First-principles data

r2SCAN+rVV10 gives CsK2Sb2Br9 (space group P-3m1) a distance to the next valence band of 1.40 eV.

r²SCAN predicts that Ag2ScF5 (space group Pnma) has a distance to the next valence band of 0.00 eV.

r2SCAN+rVV10 predicts that HgGaCl3 (space group P21) has a distance to the next valence band of 0.08 eV.

r2SCAN+U+rVV10 predicts that (NH3OH)2TiF6·2H2O (space group P2_1/c) has a distance to the next valence band of 0.00 eV.

r²SCAN predicts that YTa7O19 (space group P-6c2) has a distance to the next valence band of 0.00 eV.

r2SCAN+rVV10 predicts that Cs2Zr7CI18 (space group R-3) has a distance to the next valence band of 1.11 eV.

r²SCAN gives Sr2CaMoN4 (space group Pmn2_1) a distance to the next valence band of 0.10 eV.

r2SCAN+rVV10 predicts that RbPbRhCl6 (space group P312) has a distance to the next valence band of 0.40 eV.

r²SCAN predicts that LiB5O7(OH)2 (space group P2_1/c) has a distance to the next valence band of 0.00 eV.

r2SCAN+rVV10 gives Rb3Nd2TbS6 (space group C2/m) a distance to the next valence band of 0.00 eV.

r2SCAN+rVV10 gives LaSBr (space group P2_1/c) a distance to the next valence band of 0.00 eV.

r²SCAN gives half-Heusler NbIrSn a distance to the next valence band of 0.00 eV.

r2SCAN+rVV10 gives C4H6AgN3O5 (space group Pnma) a distance to the next valence band of 0.00 eV.

r2SCAN+rVV10 predicts that C7H6S4 (space group P2_1/c) has a distance to the next valence band of 0.00 eV.

r2SCAN+rVV10 predicts that Li(NH3)2Cl (space group C2/c) has a distance to the next valence band of 0.00 eV.

r2SCAN+rVV10 gives C2H4Cl2 (space group Pnma) a distance to the next valence band of 0.03 eV.

r²SCAN predicts that Ca2HfS4 (space group Pbam) has a distance to the next valence band of 0.21 eV.

r²SCAN gives Pr5O4(TeO3)2Br3 (space group C2/m) a distance to the next valence band of 0.00 eV.

r²SCAN gives Ca4GeP4 (space group P4_2/nmc) a distance to the next valence band of 0.00 eV.

r2SCAN+rVV10 gives Na3Nd2YTe6 (space group C2/m) a distance to the next valence band of 0.00 eV.

r²SCAN gives ZnBeS2 (space group P3m1) a distance to the next valence band of 0.00 eV.

r²SCAN gives Sc2VO4(AsO4) (space group I-4m2) a distance to the next valence band of 0.12 eV.

r2SCAN+rVV10 predicts that Nb3SeI3Cl4 (space group P3m1) has a distance to the next valence band of 0.00 eV.

r2SCAN+rVV10 predicts that Rb6H4S (space group Cmcm) has a distance to the next valence band of 0.00 eV.